DFT results

RPBE//rev-vdW-DF2 gives the reaction SiHCl3* → SiHCl2* + Cl* on Si-terminated NbSi2(10-12) precovered with 16.3 F per nm² (1.53 nm² cell) (remark: the layer has a lower arrangement that the search missed; the barrier may be too high, as the path starts above the reactants' lowest state; the surface itself rearranges; the layer rearranges into a higher form than its reference, and a lower one may exist; may include a further rebuilding of the surface; the clean surface's value is doubtful) a transition-state destabilisation relative to the clean surface, both energies referenced to the gas (positive = less stable) of 5.27 eV.

optB88-vdW//rev-vdW-DF2 gives the reaction Ti(N(CH3)2)2Cl2* → Ti(N(CH3)2)2Cl* + Cl* on Al-terminated Al3Ti(110) precovered with 17.1 H per nm² (1.4 nm² cell) (remark: the same calculation in rev-vdW-DF2 missed its lab check on clean surfaces' barriers; the barrier may be far too high, as the path may not begin at the reactant's lowest pose; the layer rearranges into a higher form than its reference, and a lower one may exist; the search may have missed a lower arrangement of the layer; it binds differently on the clean surface) a transition-state destabilisation relative to the clean surface, both energies referenced to the gas (positive = less stable) of 0.74 eV.

r2SCAN+rVV10//rev-vdW-DF2 gives bond scission in SiH3CH3* to give CH3* and SiH3* on Si-terminated TaSi2(10-12) with a pre-existing Ta adlayer of 17.7 atoms per nm² (1.53 nm² cell) (remark: the same calculation in rev-vdW-DF2 missed its lab check on clean surfaces' barriers; the layer has a lower arrangement that the search missed; the barrier may be too high, as the path starts above the reactants' lowest state; the clean surface's value is doubtful) a transition-state destabilisation relative to the clean surface, both energies referenced to the gas (positive = less stable) of -2.72 eV.

rev-vdW-DF2 predicts that chd* → cyclo[CH2CHCHCHCHCH]* + H* on Rh(111) with 6.0 Cl nm⁻² preadsorbed (1.01 nm² cell, chd: 1,3-cyclohexadiene) (remark: this method missed its lab check on clean surfaces' barriers; the layer rearranges into a higher form than its reference, and a lower one may exist; the clean surface's value is doubtful) has a transition-state destabilisation relative to the clean surface, both energies referenced to the gas (positive = less stable) of 1.14 eV.

rev-vdW-DF2 predicts that the reaction Al(CH3)2Cl* → Al(CH3)2* + Cl* on Al/Ni-terminated NiAl(110) precovered with 3.0 (EtCp) per nm² (1.64 nm² cell) (remark: this method missed its lab check on clean surfaces' barriers; getting through the layer probably has a higher barrier; it binds differently on the clean surface; the clean surface's cell may differ in width) has a transition-state destabilisation relative to the clean surface, both energies referenced to the gas (positive = less stable) of 1.13 eV.

RPBE//rev-vdW-DF2 predicts that the reaction SiHCl3* → SiCl3* + H* on Si-terminated C54-TiSi2(111) precovered with 13.2 F per nm² (1.36 nm² cell) (remark: the barrier may be too high, as the path starts above the reactants' lowest state; the surface itself rearranges; counts from the reactant's rearranged layer; the top may be too high, as its layer is in a higher form than the reactant's; the search may have missed a lower arrangement of the layer; may include a further rebuilding of the surface; the layer is metastable; the clean surface's value is doubtful) has a transition-state destabilisation relative to the clean surface, both energies referenced to the gas (positive = less stable) of 2.56 eV.

RPBE//rev-vdW-DF2 predicts that CH3(ads) → CH2(ads) + H(ads) on Si-terminated PtSi(011), axes b < a < c, at an Si precoverage of 15.8 nm⁻² (1.58 nm² cell) (remark: the barrier may be too high, as the path starts above the reactants' lowest state; the surface itself rearranges; the search may have missed a lower arrangement of the layer) has a transition-state destabilisation relative to the clean surface, both energies referenced to the gas (positive = less stable) of 0.42 eV.

RPBE//rev-vdW-DF2 predicts that the reaction H2* → 2 H* on Mo(321) precovered with 10.8 O per nm² (1.11 nm² cell) (remark: the clean surface's value is doubtful) has a transition-state destabilisation relative to the clean surface, both energies referenced to the gas (positive = less stable) of 0.31 eV.